With LAK on r²SCAN geometries, we obtain for an O atom (bonded to 3 Ga; 3.84 Å from the defect) at an O vacancy holding two H (charge +2; as one H on metal and a hydroxyl; the missing O was bonded to 3 Ga; nearest metals Ga at 1.9 Å, Ga at 2.0 Å, Ga at 2.1 Å, Zn at 3.0 Å and Ga at 3.1 Å) in amorphous Ga-Zn oxide (Ga:Zn = 5:1) (remark: such values missed their lab check; a learned potential made the glass) a quadrupole coupling C_Q of ¹⁷O of 3.20 MHz. Calculations on an O vacancy near the interface of Al2O3 on Al0.25Ga0.75N(0001) (1.1 Å into the amorphous Al2O3 from interface 1, the Ga face, (0001), of Al0.25Ga0.75N against Al2O3, total charge 0, reaction: the O vacancy + H2 → 2 H on its cations) with HISS + transition-state theory with a kT/h prefactor (remark: one path at one site in one model; not checked against measurements) yield a log10 of the zero-point-corrected forward rate per second (at 125 °C) of 10.8, a log10 of the zero-point-corrected forward rate per second (at 400 °C) of 11.9, a log10 of the zero-point-corrected reverse rate per second (at 125 °C) of -16.9 and a log10 of the zero-point-corrected reverse rate per second (at 400 °C) of -4.5. With rev-vdW-DF2, we obtain for the band of the Si-O stretch of OH bonded to Si (mixed with the bend of OH bonded to Si; motion of the slab's own bonds; 6 modes per cell) at the reacting site before the step Ru(chd)(CO)3 → Ru(chd)(CO)2* + CO (chd = 1,3-cyclohexadiene) on Q³ α-cristobalite SiO2(101) surface (4.9 SiOH nm⁻²) (1.6 nm² per periodic cell) a mean length of the stretching bonds of 1.645 Å. With PBEsol, we obtain for the solute Mn on the (0001) surface of Ru (P63/mmc) (unreconstructed, with the A step (close-packed, with a square microfacet), on the vicinal (01-19) surface with terraces 10.5 Å wide on average, between A and B steps in turn, one Mn per 8.1 Å of step, with Mn attached to the step as an adatom) a magnetic moment of Mn of 3.5 μB.